Calculated properties

[HSE06 on r²SCAN geometries] amorphous GeO₂ with one added Rh atom, Fermi level at mid-gap (remark: not checked against measurements; a learned potential made the glass): energetically favored charge state = 1 e
[DFT-r2SCAN] amorphous Si₂N₂O with one added Sc atom, Fermi level at mid-gap (remark: not checked against measurements; a learned potential made the glass; the guest binds to a flaw of the glass in some cells): energetically favored charge state = 1 e
[PBEsol on r²SCAN geometries] Sb interstitial in hydrogenated amorphous silicon (a-Si:H, 10 at.% H), Fermi level at mid-gap (remark: not checked against measurements; a learned potential made the glass; no lower charge was tried; the cell was lower at charge 0, which isn't counted; this method may prefer other sites): energetically favored charge state = -1 e
[r²SCAN+rVV10 on r²SCAN geometries] densified glassy SiO₂ with a single Mo interstitial, Fermi level at mid-gap (remark: not checked against measurements; the glass is a bond-switching model): energetically favored charge state = 1 e
[DD-PBE0 on r²SCAN geometries] extra Mo atom in amorphous sp²-bonded BN, Fermi level at mid-gap (remark: not checked against measurements; the glass is a bond-switching model): energetically favored charge state = 1 e
[HSE06 on r²SCAN geometries] an extra Li atom in amorphous GeS2, Fermi level at mid-gap (remark: not checked against measurements; a learned potential made the glass; the cell was lower at charge 0, which isn't counted; the guest binds to a flaw of the glass in some cells): energetically favored charge state = 1 e
[r²SCAN+rVV10 on r²SCAN geometries] an extra Al atom in amorphous La2Hf2O7, Fermi level at mid-gap (remark: not checked against measurements; a learned potential made the glass): energetically favored charge state = 3 e
[DFT-r2SCAN] amorphous La₂O₃ with one added Sc atom, Fermi level at mid-gap (remark: not checked against measurements; a learned potential made the glass): energetically favored charge state = 3 e
[PBEsol on r²SCAN geometries] amorphous Na₂Si₂O₅ with one added Mg atom, Fermi level at mid-gap (remark: not checked against measurements; a learned potential made the glass): energetically favored charge state = 2 e
[DFT-r2SCAN] an extra Ta atom in organosilicate glass (SiCOH) with two methyl groups to three Si, Fermi level at mid-gap (remark: not checked against measurements; the glass is a bond-switching model; a higher charge may be more stable): energetically favored charge state = 1 e
[HSE06 on r²SCAN geometries] InP (space group F-43m), interstitial Be at the P core of the 30° Shockley partial, Burgers vector 1/6⟨112⟩, line along ⟨110⟩, glide plane (111), core structure: glide set, with its core atoms paired along the line, one defect per 16.7 Å of line (remark: not checked against measurements): stable q (core site, E_F − E_V = E_g/2) = 0.00 e, equilibrium charge state q in the bulk for E_F = E_VBM + E_g/2 = 2 e
[HSE06 on r²SCAN geometries] hexagonal ZnO (space group P6₃mc), Na_i at the core of the mixed threading dislocation with b = 1/3⟨11-23⟩, Burgers vector 1/3⟨11-23⟩, line along [0001], glide plane (1-100), lowest core structure found, one defect per 10.4 Å of line (remark: not checked against measurements): stable q (core site, E_F − E_V = E_g/2) = 1 e, equilibrium charge state q in the bulk for E_F = E_VBM + E_g/2 = 1 e
[DD-PBE0 on r²SCAN geometries] amorphous GeSe with one added Ir atom, Fermi level at mid-gap (remark: not checked against measurements; a learned potential made the glass): energetically favored charge state = 1 e
[HSE06 on r²SCAN geometries] cubic SiC (space group F4̄3m), oxygen on the carbon sublattice at the C-core 30° Shockley partial dislocation, Burgers vector 1/6⟨112⟩, line along ⟨110⟩, glide plane (111), core structure: glide set, with its core atoms paired along the line, one defect per 12.3 Å of line (remark: not checked against measurements): stable q (core site, E_F − E_V = E_g/2) = 1 e, equilibrium charge state q in the bulk for E_F = E_VBM + E_g/2 = 2 e, (+1/0) transition level above the bulk valence band maximum for the defect at the dislocation core = 1.35 eV, (+2/+1) transition level above the bulk valence band maximum for the defect in bulk material = 1.88 eV, (+1/0) transition level above the bulk valence band maximum for the defect in bulk material = 2.18 eV
[PBEsol on r²SCAN geometries] added cobalt atom in amorphous SiO₂ of low density, Fermi level at mid-gap (remark: not checked against measurements; the glass is a bond-switching model; a higher charge may be more stable): energetically favored charge state = 1 e
[r²SCAN+rVV10 on r²SCAN geometries] amorphous HfO₂ with one added W atom, Fermi level at mid-gap (remark: not checked against measurements; a learned potential made the glass): energetically favored charge state = 5 e